Compound, Space group, System, experimental value, Functional, Remark, Enthalpy of formation [eV atom⁻¹]
Ti2Si3C3Sn2, R3m, -, -, LDA, doubtful: it includes the strain energy of another functional's geometry, 0.4
KGeAsCl2, "P-6m2, No. 187", -, -, PET-OMat-S (machine-learned potential), -, -0.8
BaSrGe2O6, P4/mmm, -, -, PBEsol, -, -2.3
SnGe3, "P3m1, No. 156", -, -, PBE, -, 0.0
Ga3InO6, "Cm, No. 8", -, -, PBE, doubtful: it includes the strain energy of another functional's geometry, -1.6
HfVPtSe6, P3m1, -, -, PBE, doubtful: it includes the strain energy of another functional's geometry, -0.8
K8SeS3, "Pm-3m, No. 221", -, -, MACE-MPA-0+D3(BJ) (machine-learned potential), -, -1.2
Co2PtSi6, "Immm, No. 71", -, -, PBE, doubtful: it includes the strain energy of another functional's geometry, -0.4
Sn2SeTe, "R-3m, No. 166", -, -, SevenNet-l3i5 (machine-learned potential), -, -0.4
ScIn2GaO6, "R3, No. 146", -, -, PBE, -, -2.1
AlSb2PTe5, "P-3m1, No. 164", "P-3m1-type order, 33% pairs of dissimilar atoms", -, rev-vdW-DF2, -, 0.0
quartz-type GeO2, -, -, "formation enthalpy = -132.3 kcal/mol (hexagonal, α-quartz type, 298 K)", revPBE+D3, -, -1.4
HfTiNb2Si8, "Imm2, No. 44", -, -, MACE-MPA-0 (machine-learned potential), -, -0.5
MgCdZn2S4, "P3m1, No. 156", -, -, r2SCAN, -, -1.1
Sr3NbHf2O9, "P4/mmm, No. 123", -, -, PBE, -, -3.2
BaMnPbBi, "Imm2, No. 44", -, -, PBEsol, doubtful: it includes the strain energy of another functional's geometry, -0.2
GaAl3Se4, "I-42m, No. 121", -, -, PW91, doubtful: it includes the strain energy of another functional's geometry, -0.4
Rh2P, "Pnma, No. 62", -, -, PBE, doubtful: it includes the strain energy of another functional's geometry, -0.6
Zn6SSe3Te2, P3m1, -, -, r2SCAN, -, -0.7
NbTi5C2N2, "C2, No. 5", -, -, WC, doubtful: it includes the strain energy of another functional's geometry, -1.1
NaVSeS, "P-6m2, No. 187", -, -, LDA, -, -1.1
TaNbMo4, "F-43m, No. 216", -, -, WC, doubtful: it includes the strain energy of another functional's geometry, 0.1
GaAl2NP2, "I-4m2, No. 119", -, -, PBE, -, -0.6
SnSi2, "P6/mmm, No. 191", -, -, r2SCAN, -, 0.6
SnSiO4, "C2, No. 5", -, -, MACE-MPA-0+D3(BJ) (machine-learned potential), -, -2.2
Ba3Ti2SnO9, "Pmm2, No. 25", -, -, r2SCAN, doubtful: it includes the strain energy of another functional's geometry, -3.1
Sn2Sb2SeTe4, "Cm, No. 8", -, -, PET-MAD-S 1.6 (machine-learned potential), -, -0.2
BeTe3, "P-421m, No. 113", -, -, PBE, -, 0.2
AlTaO4, P-4m2, -, -, PBE, doubtful: it includes the strain energy of another functional's geometry, -2.7
Sn3SSe4Te, "P3m1, No. 156", -, -, r2SCAN, doubtful: it includes the strain energy of another functional's geometry, -0.3
PtSeTe, P-3m1, P-3m1 order with 25% unlike pairs, -, optB88-vdW, doubtful: it includes the strain energy of another functional's geometry, -0.3
Sr2LaIn, "Fm-3m, No. 225", -, -, PBEsol, -, 0.0